When In(Si) (site 2 of 3) in TiSiC2 [P3m1] (substituted fraction x = 1/9) is calculated with DFT (PBEsol) (remark: doubtful), the total spin moment per cell is 0.500 Bohr magnetons and the maximum atom-resolved spin moment is 0.054 Bohr magnetons.